Relaxed structures from a DFT study of B on Al's site at the Al core of the 90° Shockley partial in AlAs (F-43m)

They can include metastable forms and reference structures, such as a clean host or a free molecule. Learned potentials proposed many of the starting structures, and made any amorphous part.

The defect in the dipole's cell (Al287As288B, charge +1, net moment 1 μB), relaxed in r2SCAN:
576
Lattice="19.6482 -19.728 0.0167 22.0094 19.728 -0.0284 0 0 16.0645" pbc="T T T"
Al 22.738 -16.021 0.012
Al 18.009 -12.727 0.008
As 10.99 -10.268 0.02
As 17.976 -10.26 0.005
Al 20.302 -9.447 0.004
As 20.34 -6.983 0.003
As 27.229 -7.005 0.002
Al 22.66 -6.16 0.001
Al 29.539 -6.223 0.024
Al 8.612 -6.127 0.013
As 29.604 -3.753 0.019
As 36.28 -3.798 -0.007
As 8.516 -3.669 0.012
As 15.846 -3.674 0
As 22.789 -3.695 -0.002
Al 3.816 -2.866 0.009
Al 18.208 -2.864 -0.001
Al 1.109 0.42 0.012
As 14.382 2.764 0.048
As 35.478 2.832 0.009
As 21.198 2.876 -0.003
Al 16.643 3.692 0.017
Al 23.527 3.715 -0.006
Al 37.805 3.71 -0.015
As 16.728 6.146 0.014
As 30.651 6.115 0.038
As 23.636 6.173 0
Al 19.03 6.975 0.004
Al 25.966 6.989 0.005
Al 32.99 6.971 0.003
As 12.159 9.415 -0.007
As 19.058 9.432 0.009
As 26.001 9.452 0.001
Al 14.459 10.214 0.032
Al 21.36 10.273 -0.002
Al 28.328 10.279 0.011
As 21.322 12.735 -0.007
As 28.301 12.745 -0.007
Al 16.722 13.481 -0.001
Al 23.63 13.564 -0.012
As 23.514 16.024 -0.025
Al 18.887 16.829 -0.023
As 3.448 -0.418 0.07
Al 8.011 0.42 0.052
Al 30.634 3.632 0.099
As 14.432 12.66 0.076
Al 31.921 -3.023 0.232
B 14.028 0.677 0.3
As 32.476 -0.614 0.745
Al 11.964 0.606 1.135
As 34.78 -0.618 1.75
As 12.257 -3.583 1.833
Al 12.193 -6.066 1.942
Al 14.664 -2.726 1.935
As 28.843 -0.477 1.942
As 15.142 -0.26 1.859
Al 24.364 0.428 1.936
As 11.028 2.852 1.875
As 16.983 -16.841 2.013
Al 19.297 -16.01 2.018
As 19.175 -13.551 2.015
As 26.069 -13.528 1.99
Al 14.481 -12.76 2.018
Al 21.488 -12.734 2.014
As 14.477 -10.277 2.011
As 21.451 -10.274 2.01
As 28.34 -10.282 1.997
Al 30.654 -9.53 2.011
Al 9.829 -9.401 2.031
Al 16.812 -9.439 2.016
Al 23.759 -9.448 2.01
As 30.645 -7.096 2.017
As 16.854 -6.965 2.016
As 23.788 -6.99 2.009
As 9.844 -6.907 2.016
Al 19.195 -6.157 2.012
Al 26.098 -6.188 2.007
As 5.036 -3.67 2.024
As 19.329 -3.694 2.016
As 26.193 -3.724 2.001
Al 35.151 -3.051 2.019
Al 21.669 -2.861 2.003
Al 28.501 -2.938 2.018
As 22.01 -0.409 1.985
Al 4.662 0.424 2.048
Al 17.489 0.435 1.99
Al 39.33 0.434 1.97
As 4.236 2.869 1.997
As 17.778 2.879 2.017
As 24.692 2.877 1.994
Al 34.2 3.586 2.02
Al 20.079 3.712 2.009
Al 27.06 3.681 2.004
Al 6.498 3.752 1.962
Al 13.256 3.779 1.975
As 27.141 6.15 2.01
As 34.151 6.083 2.002
As 13.313 6.212 1.995
As 20.179 6.167 2.011
Al 8.717 7.007 1.952
Al 15.612 6.986 2.016
Al 22.489 7.003 2.008
Al 29.487 6.962 2.05
As 15.616 9.427 2.033
As 29.516 9.448 2.02
As 22.523 9.463 2.008
Al 17.911 10.251 2.016
Al 24.841 10.291 2.007
As 17.871 12.705 2.017
As 24.813 12.755 2
Al 20.16 13.548 2.002
Al 27.134 13.594 2.002
As 20.042 16.007 1.987
Al 22.33 16.851 1.983
As 22.004 19.308 1.988
Al 32.935 -6.312 2.126
Al 7.362 -2.796 2.054
As 7.048 -0.346 2.163
As 31.765 2.781 2.155
As 32.891 -3.875 2.269
Al 31.075 0.41 2.477
As 11.839 -0.379 3.547
Al 11.22 -2.746 3.895
As 38.121 -0.423 3.918
Al 27.695 0.414 3.9
Al 35.741 0.418 3.887
Al 9.901 3.751 3.896
As 9.871 6.202 3.94
As 20.452 -16.848 4.024
Al 22.754 -16.023 4.025
As 15.68 -13.563 4.021
As 22.634 -13.566 4.021
Al 18.006 -12.732 4.022
Al 24.931 -12.742 4.012
As 10.994 -10.273 4.032
As 17.978 -10.267 4.02
As 24.886 -10.29 4.016
Al 20.303 -9.451 4.018
Al 27.19 -9.499 4.008
Al 13.319 -9.398 4.01
As 27.186 -7.059 4.016
As 20.341 -6.988 4.017
As 13.34 -6.905 3.983
Al 29.501 -6.346 4.025
Al 22.658 -6.161 4.015
Al 15.687 -6.082 4.001
Al 8.69 -6.007 4.027
As 29.49 -3.925 4.01
As 36.286 -3.775 4.048
As 22.782 -3.701 4.012
As 15.778 -3.592 3.991
As 8.73 -3.488 4.027
Al 3.802 -2.87 4.022
Al 25.102 -2.88 4.007
Al 18.176 -2.848 4.014
As 3.478 -0.415 4.025
As 18.523 -0.405 4.043
As 25.39 -0.423 3.979
Al 1.146 0.426 4.002
Al 14.092 0.43 3.985
Al 20.885 0.426 4.01
As 28.211 2.837 4.034
As 14.342 2.889 3.984
As 21.203 2.875 4.016
As 35.456 2.86 4.008
As 7.592 3.005 3.986
Al 16.637 3.703 4.011
Al 23.536 3.711 4.006
Al 37.8 3.703 3.986
As 16.73 6.156 4.025
As 23.647 6.175 4.012
Al 12.162 7 3.997
Al 19.033 6.979 4.019
Al 25.978 7.002 4.014
Al 32.992 6.962 4.017
As 12.155 9.438 4.014
As 19.059 9.434 4.021
As 26.024 9.475 4.012
Al 14.467 10.202 4.048
Al 21.36 10.273 4.016
Al 28.356 10.321 4.019
As 21.32 12.733 4.01
As 28.366 12.81 4.004
Al 16.724 13.495 4.033
Al 23.627 13.562 4.005
As 23.506 16.021 3.992
Al 18.884 16.85 3.985
As 30.649 6.11 4.081
As 14.45 12.638 4.092
Al 30.622 3.627 4.151
Al 31.7 -3.048 4.271
Al 8.062 0.603 4.251
As 31.182 -0.628 4.805
Al 10.421 0.618 5.274
As 28.868 -0.625 5.781
As 34.807 -0.483 5.926
Al 39.309 0.424 5.935
As 10.988 2.936 5.911
As 16.964 -16.849 6.024
Al 19.286 -16.019 6.029
As 19.167 -13.557 6.033
As 26.073 -13.526 6.032
Al 14.516 -12.718 6.029
Al 21.482 -12.74 6.029
As 21.443 -10.28 6.029
As 28.346 -10.29 6.012
As 14.492 -10.246 6.015
Al 23.751 -9.458 6.022
Al 30.653 -9.514 6.042
Al 9.83 -9.405 6.039
Al 16.821 -9.417 6.02
As 23.772 -7.003 6.026
As 9.843 -6.911 6.032
As 16.854 -6.944 6.006
Al 19.197 -6.152 6.022
Al 26.084 -6.218 6.026
Al 12.188 -6.065 6.009
As 26.154 -3.765 6.025
As 5.021 -3.697 6.02
As 19.326 -3.692 6.017
As 12.248 -3.573 6
Al 28.465 -3.047 6.008
Al 21.667 -2.862 6.019
Al 35.127 -2.948 6.038
Al 7.338 -2.816 6.017
As 22 -0.412 6.02
Al 24.331 0.44 6.002
As 4.238 2.877 6.021
As 17.742 2.871 6.028
As 24.673 2.886 6.022
Al 20.063 3.7 6.022
Al 27.029 3.703 6.02
Al 6.509 3.756 6.016
Al 13.257 3.751 5.97
As 13.295 6.192 6.006
As 20.173 6.16 6.026
As 27.131 6.167 6.029
As 34.199 6.163 6.024
Al 8.728 6.991 5.963
Al 15.599 6.978 6.031
Al 22.487 6.993 6.021
As 22.521 9.454 6.022
As 29.511 9.464 6.034
Al 17.912 10.24 6.03
Al 24.839 10.28 6.019
As 17.88 12.69 6.03
As 24.807 12.743 6.011
Al 20.163 13.555 6.016
Al 27.128 13.574 6.007
As 20.043 16.018 5.997
Al 22.333 16.859 5.998
As 22.016 19.319 5.972
As 30.645 -7.075 6.053
Al 32.944 -6.305 6.111
Al 14.655 -2.809 6.052
As 6.813 -0.408 6.117
As 14.997 -0.358 6.131
Al 4.52 0.419 6.071
Al 17.39 0.428 6.063
Al 34.278 3.698 6.051
Al 29.474 6.984 6.065
As 15.613 9.422 6.056
As 32.909 -3.863 6.198
As 31.945 2.834 6.174
Al 32.593 0.453 6.489
As 10.374 -0.385 7.645
Al 10.865 -2.805 7.932
Al 27.926 0.418 7.916
Al 35.966 0.398 7.887
Al 9.886 3.774 7.92
As 20.444 -16.849 8.038
Al 22.745 -16.02 8.039
As 15.683 -13.552 8.04
As 22.639 -13.559 8.036
Al 18.007 -12.718 8.041
Al 24.928 -12.701 8.027
As 24.902 -10.252 8.03
As 17.971 -10.248 8.037
Al 27.215 -9.466 8.021
Al 13.324 -9.427 8.028
Al 20.299 -9.442 8.037
As 13.364 -6.951 8.001
As 20.332 -6.977 8.037
As 27.232 -7.01 8.033
Al 22.655 -6.157 8.034
Al 8.62 -6.122 8.043
Al 15.711 -6.138 8.033
As 36.28 -3.797 8.026
As 8.537 -3.657 8.04
As 15.837 -3.675 8.034
As 22.781 -3.691 8.033
Al 3.823 -2.863 8.039
Al 18.202 -2.869 8.035
Al 25.107 -2.866 8.025
As 18.549 -0.423 8.037
As 25.535 -0.417 7.955
As 38.271 -0.432 7.974
Al 1.114 0.422 8.041
Al 20.878 0.426 8.022
As 35.479 2.833 8.041
As 7.641 2.885 8.009
As 21.19 2.876 8.033
As 28.238 2.857 8.006
As 14.361 3.03 8.03
Al 23.522 3.715 8.029
Al 37.806 3.712 8.017
Al 16.681 3.75 8.038
As 9.863 6.21 7.978
As 16.744 6.191 8.043
As 23.635 6.173 8.034
Al 12.164 6.987 8.017
Al 19.047 6.998 8.036
Al 25.966 6.99 8.038
Al 32.989 6.971 8.035
As 12.16 9.422 8.027
As 19.066 9.45 8.041
As 26.003 9.455 8.033
Al 21.368 10.282 8.03
Al 28.331 10.283 8.043
As 21.327 12.742 8.025
As 28.308 12.752 8.024
Al 16.723 13.482 8.032
Al 23.635 13.569 8.02
As 23.52 16.029 8.007
Al 18.888 16.83 8.009
As 10.989 -10.266 8.052
Al 29.543 -6.23 8.058
As 29.606 -3.759 8.052
As 3.457 -0.414 8.097
Al 8.012 0.429 8.067
Al 30.634 3.632 8.131
As 30.651 6.115 8.07
Al 14.461 10.217 8.065
As 14.433 12.663 8.109
Al 14.086 0.636 8.211
Al 31.922 -3.026 8.265
As 32.477 -0.615 8.777
Al 11.532 0.628 9.537
As 34.78 -0.619 9.782
As 12.249 -3.597 9.894
As 16.986 -16.841 10.043
Al 19.3 -16.008 10.047
As 19.176 -13.549 10.044
As 26.07 -13.523 10.021
Al 14.481 -12.758 10.05
Al 21.49 -12.733 10.043
As 14.476 -10.274 10.043
As 21.452 -10.273 10.04
As 28.342 -10.281 10.029
Al 23.76 -9.449 10.04
As 23.788 -6.991 10.038
Al 19.188 -6.152 10.05
Al 26.099 -6.191 10.036
Al 12.188 -6.082 9.983
As 26.194 -3.727 10.031
Al 21.659 -2.859 10.04
Al 28.501 -2.94 10.048
Al 14.672 -2.829 10.029
As 28.844 -0.479 9.972
As 21.988 -0.407 10.032
Al 24.349 0.428 9.973
Al 39.331 0.435 10.001
As 4.236 2.87 10.027
As 17.751 2.873 10.049
As 24.686 2.876 10.028
As 10.966 2.964 9.953
Al 20.063 3.707 10.043
Al 27.056 3.679 10.036
Al 6.494 3.761 9.995
Al 13.239 3.806 10.049
As 27.138 6.148 10.042
As 34.151 6.084 10.034
As 13.297 6.232 10.049
As 20.174 6.164 10.045
Al 8.718 7.009 9.987
Al 22.486 7 10.042
As 22.522 9.462 10.041
Al 24.841 10.291 10.04
As 17.87 12.706 10.05
As 24.814 12.756 10.032
Al 20.161 13.548 10.035
Al 27.136 13.594 10.034
As 20.043 16.008 10.019
Al 22.332 16.852 10.013
As 22.006 19.308 10.016
Al 30.659 -9.539 10.055
Al 9.826 -9.406 10.064
Al 16.808 -9.428 10.052
As 30.647 -7.103 10.054
As 9.838 -6.913 10.052
As 16.843 -6.95 10.064
As 5.04 -3.668 10.055
As 19.315 -3.687 10.06
Al 35.151 -3.052 10.051
Al 7.366 -2.795 10.081
Al 4.667 0.427 10.075
Al 17.486 0.423 10.061
Al 34.2 3.587 10.052
Al 15.608 6.987 10.055
Al 29.485 6.96 10.082
As 15.614 9.429 10.069
As 29.513 9.446 10.052
Al 17.91 10.252 10.05
Al 32.936 -6.314 10.16
As 15.163 -0.402 10.151
As 7.063 -0.341 10.186
As 31.765 2.78 10.186
As 32.892 -3.877 10.301
Al 31.076 0.41 10.508
As 11.816 -0.43 11.75
As 38.122 -0.424 11.949
Al 27.696 0.412 11.929
Al 35.742 0.417 11.919
Al 24.931 -12.742 12.047
As 17.979 -10.268 12.05
As 24.886 -10.291 12.047
Al 20.303 -9.452 12.049
Al 27.19 -9.5 12.041
Al 13.318 -9.404 12.045
As 27.186 -7.059 12.047
As 20.341 -6.99 12.048
As 13.337 -6.912 12.024
Al 22.659 -6.163 12.045
As 29.491 -3.925 12.041
As 22.783 -3.703 12.041
Al 25.102 -2.883 12.036
Al 11.18 -2.808 11.965
As 25.393 -0.426 12.007
Al 1.146 0.426 12.03
As 14.327 2.877 12.033
As 21.192 2.873 12.049
As 35.457 2.86 12.04
As 7.561 3.011 12.03
Al 23.528 3.708 12.038
Al 37.801 3.703 12.017
Al 9.852 3.794 12.002
As 9.86 6.231 11.994
As 23.642 6.172 12.046
Al 25.974 6.998 12.047
Al 32.992 6.96 12.049
As 26.02 9.471 12.045
Al 21.357 10.27 12.049
As 21.319 12.73 12.042
As 28.358 12.803 12.038
Al 23.625 13.56 12.037
As 23.505 16.02 12.023
Al 18.884 16.849 12.017
As 20.452 -16.849 12.054
Al 22.754 -16.023 12.059
As 15.681 -13.563 12.052
As 22.634 -13.567 12.052
Al 18.007 -12.733 12.051
As 10.992 -10.276 12.065
Al 29.501 -6.346 12.058
Al 15.683 -6.085 12.074
Al 8.68 -6.021 12.065
As 36.286 -3.777 12.081
As 15.764 -3.595 12.109
As 8.705 -3.502 12.068
Al 3.801 -2.87 12.054
Al 18.162 -2.843 12.064
As 3.479 -0.414 12.05
As 18.482 -0.396 12.133
Al 20.859 0.425 12.065
As 28.211 2.836 12.065
Al 16.629 3.695 12.06
As 16.722 6.149 12.061
As 30.648 6.108 12.113
Al 12.167 6.983 12.073
Al 19.026 6.974 12.053
As 12.158 9.424 12.064
As 19.055 9.43 12.054
Al 14.466 10.198 12.087
Al 28.352 10.315 12.053
As 14.45 12.634 12.127
Al 16.723 13.493 12.067
Al 14.061 0.431 12.21
Al 30.622 3.626 12.182
Al 31.701 -3.048 12.303
Al 8.04 0.612 12.295
As 31.183 -0.628 12.835
Al 10.353 0.596 13.405
As 28.87 -0.624 13.811
As 14.494 -10.252 14.048
As 19.333 -3.696 14.05
Al 28.465 -3.045 14.038
As 34.808 -0.483 13.958
As 22.013 -0.416 14.048
Al 24.339 0.438 14.03
Al 39.31 0.422 13.966
As 10.976 2.923 13.961
Al 27.029 3.702 14.05
Al 8.717 7.004 14.018
As 24.802 12.739 14.044
Al 20.16 13.55 14.048
Al 27.121 13.57 14.042
As 20.042 16.015 14.029
Al 22.332 16.857 14.03
As 22.017 19.317 14.002
As 16.964 -16.851 14.055
Al 19.285 -16.021 14.061
As 19.167 -13.56 14.062
As 26.066 -13.525 14.07
Al 14.516 -12.723 14.061
Al 21.482 -12.743 14.061
As 21.444 -10.283 14.059
As 28.341 -10.28 14.051
Al 23.751 -9.46 14.053
Al 30.651 -9.511 14.08
Al 9.828 -9.409 14.072
Al 16.825 -9.429 14.056
As 30.643 -7.072 14.087
As 16.864 -6.962 14.052
As 23.774 -7.005 14.056
As 9.839 -6.916 14.068
Al 32.944 -6.304 14.145
Al 19.202 -6.155 14.055
Al 26.084 -6.218 14.057
Al 12.187 -6.076 14.052
As 26.155 -3.765 14.054
As 5.01 -3.701 14.054
As 12.239 -3.589 14.056
Al 21.672 -2.865 14.051
Al 35.127 -2.948 14.07
Al 7.32 -2.812 14.063
Al 4.508 0.415 14.106
As 4.227 2.874 14.06
As 17.738 2.862 14.068
As 24.674 2.885 14.05
Al 13.276 3.653 14.088
Al 20.055 3.695 14.057
Al 34.278 3.697 14.083
Al 6.496 3.756 14.07
As 13.304 6.118 14.071
As 20.167 6.154 14.059
As 27.13 6.165 14.06
As 34.199 6.161 14.056
Al 15.59 6.957 14.076
Al 22.482 6.989 14.054
Al 29.474 6.982 14.097
As 15.609 9.405 14.091
As 22.517 9.45 14.054
As 29.509 9.46 14.067
Al 17.907 10.23 14.064
Al 24.835 10.276 14.052
As 17.878 12.682 14.063
As 32.909 -3.863 14.23
Al 14.616 -2.722 14.159
As 6.793 -0.404 14.162
Al 17.289 0.431 14.161
As 31.945 2.833 14.205
As 14.839 -0.235 14.471
Al 32.594 0.453 14.52
As 10.319 -0.4 15.694
Al 27.932 0.418 15.946
Al 35.967 0.397 15.919
As 13.37 -6.958 16.036
Al 10.831 -2.798 15.956
As 25.545 -0.418 15.982
As 38.273 -0.433 16.007
Al 20.893 0.426 16.043
As 7.65 2.883 16.047
As 28.24 2.858 16.037
Al 9.907 3.761 15.988
As 9.862 6.204 16.015
Al 12.164 6.978 16.049
As 20.439 -16.851 16.072
As 15.683 -13.556 16.073
As 22.634 -13.56 16.071
Al 24.923 -12.701 16.065
As 24.898 -10.252 16.064
Al 27.209 -9.46 16.058
Al 13.326 -9.432 16.061
Al 15.713 -6.136 16.064
Al 25.112 -2.866 16.056
As 18.574 -0.423 16.056
